Computed values

At the DFT (LDA) level, monoclinic (P21/c) Hf0.5Zr0.5O2 with N on 3.12% of the anion sites and compensating vacancies on 1.56% of the O sites (clamped to the polar phase's (001) plane at -2% biaxial strain, in its own lowest orientation, one quasi-random Hf16Zr16O61N2 cell) (remark: not checked against measurements) shows a mean static permittivity (at fixed strain) of 17.6, a static permittivity normal to the film (at fixed strain, with its long axis along the film's normal and its twofold axis in the film's plane) of 15.4, a mean optical permittivity of 5.26, a lowest principal static permittivity (at fixed strain) of 15.1, a middle principal static permittivity (at fixed strain) of 18.5 and a highest principal static permittivity (at fixed strain) of 19.1.
According to DFT (PBEsol), perovskite SrZrO3 with 4 Sn for Zr in 8 formula units (one quasi-random cell, stress-free, space group P-1, pseudocubic axes a ≤ b ≤ c, single domain at 0 K and fixed strain) (remark: the same calculation in r2SCAN+rVV10 missed its lab check) has a mean static permittivity of 23.8, a static permittivity along a of 25.2, a static permittivity along b of 23.3 and a static permittivity along c of 22.9.
According to DFT (LDA), perovskite-phase BaTiO$_{3}$ with Pb occupying 4 of the Ba sites in 8 formula units (one quasi-random cell, stress-free, space group P42mc, pseudocubic axes a ≤ b ≤ c, single domain at 0 K and fixed strain) (remark: the same calculation in r2SCAN+rVV10 missed its lab check; the cell is polar, so this may be a frozen ferroelectric's response) has a mean static permittivity of 184, a static permittivity along a of 257, a static permittivity along b of 257 and a static permittivity along c of 37.7.
At the DFT (PBEsol) level, the P21/c monoclinic phase of ZrO$_{2}$ with Pr dopants at 18.8% of cation sites and charge-neutralizing O vacancies at 4.69% of sites (stress-free, one quasi-random Zr26Pr6O61 cell) shows a mean static permittivity (at fixed strain) of 21.6, a lowest principal static permittivity (at fixed strain) of 18.9, a middle principal static permittivity (at fixed strain) of 22.0 and a highest principal static permittivity (at fixed strain) of 23.9.
At the DFT (PBEsol) level, tetragonal (P42/nmc) HfO2 with Al on 6.25% of the cation sites and W on 3.12% of the cation sites (stress-free, one quasi-random Hf29Al2WO64 cell) (remark: the same calculation in r2SCAN+rVV10 missed its lab check; the tetragonal cell is distorted, and is tetragonal only on average) shows a mean static permittivity (at fixed strain) of 26.8, a lowest principal static permittivity (at fixed strain) of 17.5, a middle principal static permittivity (at fixed strain) of 28.9 and a highest principal static permittivity (at fixed strain) of 34.0.
According to r2SCAN+rVV10 with PBEsol's Born charges and ε∞, anatase TiO2 with 2 Zn for Ti and 4 Sb for Ti in 12 formula units (lowest arrangement found, stress-free, space group Cc, the ideal anatase cell's axes a ≤ b, single domain at 0 K and fixed strain) (remark: this method missed its lab check) has a mean static permittivity of 22.5, a static permittivity along a of 19.8, a static permittivity along b of 32.4 and a static permittivity along c of 15.4.
According to r2SCAN+rVV10, P42/nmc tetragonal Hf$_{0.5}$Zr$_{0.5}$O$_{2}$ containing 3.12% yttrium and 3.12% phosphorus on the metal sites (stress-free, one quasi-random Hf15Zr15YPO64 cell) (remark: this method missed its lab check; linear only in small fields; functionals disagree widely) has a mean static permittivity (at fixed strain) of 47.7, a lowest principal static permittivity (at fixed strain) of 22.2, a middle principal static permittivity (at fixed strain) of 53.2 and a highest principal static permittivity (at fixed strain) of 67.8.
According to DFT (r2SCAN), P42/nmc-phase HfO$_{2}$ whose cation sites are 6.25% Ba and whose O sites are 3.12% vacant, the vacancies compensating the dopant (clamped to the polar phase's (111) plane at +2% biaxial strain, in its own lowest orientation, one quasi-random Hf30Ba2O62 cell) (remark: the same calculation in r2SCAN+rVV10 missed its lab check; the tetragonal cell is distorted, and is tetragonal only on average) has a mean static permittivity (at fixed strain) of 29.2, a static permittivity normal to the film (at fixed strain, with its fourfold axis at about 55° to the film's normal) of 25.0, a lowest principal static permittivity (at fixed strain) of 22.7, a middle principal static permittivity (at fixed strain) of 28.7 and a highest principal static permittivity (at fixed strain) of 36.1.